Crystal; Symmetry; Method; Remark; ΔE_mix vs. Pm-3m TiPd3 and Pm-3m TiNi3 [meV per atom]
PdNi2Ti; No. 123; MS0; doubtful: it includes the strain energy of another functional's geometry; 32.60